- crystalline V3Pb/a-Al2O3 interface, with 2 O/nm² at the interface: r2SCAN meta-GGA (remark: a learned potential made the glass) metal work function after separation from the dielectric 4.190 eV, work of separation with slabs frozen at the interface geometry 2.103 J/m2
- tetragonal ZrO2(100) (distorted by relaxation) grown on RuO2(100): r2SCAN+rVV10 (remark: this method missed its lab check) bulk static dielectric constant of the film material along the film normal 65.0, bulk ε_∞ of the film material along the surface normal 5.29
- Pd5B2(100) grown on AlInN2(010) [wurtzite (10-10)]: r2SCAN+rVV10 shortest interatomic distance across the interface 1.38 Å, interface dipole Δ 0.42 eV
- DyH2(111)/SrSiO3(10-1) stack: r2SCAN+rVV10 with HSE06 band edges (remark: this method failed a lab check: a barrier's change between two metals on one substrate; 4f levels left out) Schottky barrier to the conduction band 0.93 eV, Schottky barrier to the valence band 5.52 eV
- YGa2(11-20) grown on SrZn2P2(0001): r2SCAN+rVV10 shortest interatomic distance across the interface 2.47 Å, interface dipole Δ -0.19 eV
- Y2BiO2(001) grown on YPt2(100): r2SCAN+rVV10 work of separation W_sep 2.75 J/m2, shortest interatomic distance across the interface 2.96 Å, junction contact potential -0.33 eV
- LaRu2/ZnS(110) Schottky junction: r2SCAN with HSE06 band edges (remark: this method failed its lab check) Schottky barrier to the conduction band 0.95 eV, Schottky barrier to the valence band 2.41 eV
- crystalline PdW/a-ZrO2 interface, with 2 O/nm² at the interface: r2SCAN meta-GGA (remark: a learned potential made the glass; this method failed its lab check) effective workfunction Φ_eff 4.298 eV
- Sr2Nb5O9(001)/SiB3(010) stack: r2SCAN+rVV10 with HSE06 band edges (remark: this method failed a lab check: a barrier's change between two metals on one substrate) Schottky barrier to the conduction band 0.93 eV, Schottky barrier to the valence band 1.26 eV
- Zn0.4375Mg0.5625S0.5625Te0.4375/Cd0.6875Mg0.3125S0.6875Se0.3125 on InP(110): HSE06+SOC conduction-band edge of the second layer above that of the first layer -0.833 eV, valence-band edge of the first layer above that of the second layer 0.725 eV, calculated bandgap of the first layer 2.464 eV, calculated bandgap of the second layer 2.355 eV
- PdTe2 contact to 1L-SnSe2: r2SCAN+rVV10 with HSE06 band edges (remark: this method failed a lab check: a barrier's change between two contacts, against spectra) Schottky barrier to the conduction band 0.211 eV, Schottky barrier to the valence band 1.224 eV
- VIr3(100) grown on Cu2ZnSiTe4(001): r2SCAN+rVV10 shortest interatomic distance across the interface 2.61 Å, interface dipole Δ 0.57 eV